Sr3La3Si4 [Amm2] by r²SCAN -> shear modulus 32.0 GPa, Young's modulus 78.4 GPa, Poisson ratio 0.23, density 4.42 g/cm³, hydrostatic bulk modulus 47.7 GPa, universal anisotropy index 0.08